Computed values

Formula & Space group & System & Theory & Work function φ [eV] \\
\hline
CaPt2AlSi & P4/nmm & (112) surface & r²SCAN & 3.98 \\
(10$\bar{1}$0) intermetallic Zr$_{6}$FeAl$_{2}$ surface & P$\bar{6}$2m, hexagonal & - & r2SCAN+rVV10 & 3.96 \\
CuHf$_{6}$N$_{4}$ (copper hafnium nitride) & P$\bar{3}$m1, trigonal & (01$\bar{1}$2) slab & r²SCAN & 3.46 \\
AgSn2Se3 & C2/m & (111) surface & r2SCAN+rVV10 & 4.72 \\
CuNiSe$_{2}$ (copper nickel selenide) & P$\bar{1}$, triclinic & (010) slab & r²SCAN & 5.55 \\
Zr3TaN2 & Cmcm & (112) surface & r²SCAN & 3.19 \\
La$_{3}$SnC (lanthanum tin carbide) & Pm$\bar{3}$m, cubic & (210) slab & r2SCAN+rVV10 & 2.66 \\
SrCaInN & Cmcm & (150) surface & r²SCAN & 2.80 \\
(0001) intermetallic Ag$_{3}$Au$_{3}$In surface & P6$_{3}$/m, hexagonal & - & r²SCAN & 4.77 \\
(210) B2 YAl surface & - & - & r²SCAN & 3.44 \\
(311) intermetallic Sc$_{2}$OsIr surface & Fm$\bar{3}$m, cubic & - & GGA-PBEsol & 3.57 \\
(001) TiSi2-type titanium digermanide surface & - & - & r²SCAN & 4.18 \\
CeRu2B2 & Fddd & (101) surface & r²SCAN & 3.74 \\
(311) intermetallic HfZnAl surface & Cmmm, orthorhombic & - & r²SCAN & 4.37 \\
(100) C15 YIr$_{2}$ surface & Fd$\bar{3}$m, cubic & - & r²SCAN & 3.94 \\
(411) intermetallic Y$_{3}$Ag$_{4}$Al$_{4}$ surface & Immm, orthorhombic & - & r²SCAN & 3.90 \\
Co2ZrAl & Fm-3m & (331) surface & r²SCAN & 3.72 \\
Fe$_{2}$Co$_{3}$Ge (iron cobalt germanide) & Immm, orthorhombic & (123) slab & r²SCAN & 4.78 \\
(101) intermetallic LuPdGa surface & Pnma, orthorhombic & - & r²SCAN & 3.52 \\
Ti$_{6}$N (titanium nitride) & R$\bar{3}$, rhombohedral & (0001) slab & r²SCAN & 4.55 \\
YZrRu2 & P4/mmm & (102) surface & r2SCAN+rVV10 & 4.03 \\
(111) intermetallic TiRh$_{4}$Be$_{3}$ surface & P4/mmm, tetragonal & - & r²SCAN & 4.43 \\
(11$\bar{2}$4) intermetallic ZrCuGa surface & P6$_{3}$/mmc, hexagonal & - & r²SCAN & 3.94 \\
(010) intermetallic Mn$_{2}$FeGa$_{3}$ surface & Cmce, orthorhombic & - & r²SCAN & 4.59 \\
CsWN$_{2}$ (cesium tungsten nitride) & Fd$\bar{3}$m, cubic & (110) slab & r²SCAN & 1.54 \\
W$_{3}$Si$_{4}$ (tungsten silicide) & I4/mmm, tetragonal & (103) slab & LDA & 5.10 \\
Y$_{3}$Zr$_{2}$Sb$_{3}$ (yttrium zirconium antimonide) & P6$_{3}$/mcm, hexagonal & (10$\bar{1}$0) slab & r2SCAN+rVV10 & 4.07 \\
Co$_{3}$PdN (cobalt palladium nitride) & Pm$\bar{3}$m, cubic & (310) slab & r²SCAN & 4.41 \\
(101) intermetallic Fe$_{8}$Pt surface & I4/mmm, tetragonal & - & r²SCAN & 4.06 \\
Ta$_{3}$Al$_{2}$N (tantalum aluminum nitride) & P4$_{1}$32, cubic & (210) slab & r2SCAN+rVV10 & 4.10 \\
Ba$_{9}$Nb$_{10}$O$_{30}$ (barium niobium oxide) & P$\bar{1}$, triclinic & (11$\bar{1}$) slab & r²SCAN & 2.42 \\
(116) intermetallic TaMo$_{2}$ surface & I4/mmm, tetragonal & - & r²SCAN & 3.95 \\